Formula & Case & Method & Shortest adsorbate–surface N–Y distance [Å] & Shortest adsorbate–surface Ta–O distance [Å] & Largest-magnitude change in Ta-N bond length on adsorption (signed) [Å] & Largest-magnitude change in C-N bond length on adsorption (signed) [Å] & Largest-magnitude change in C-H bond length on adsorption (signed) [Å] \\
\hline
Ta(NMe2)5 adsorbed on hydroxylated bixbyite Y2O3(111), with 3.1 bridging OH per nm² & coverage 0.52 per nm², intact & r2SCAN+rVV10 & 2.69 & 2.26 & 0.216 & 0.022 & 0.010 \\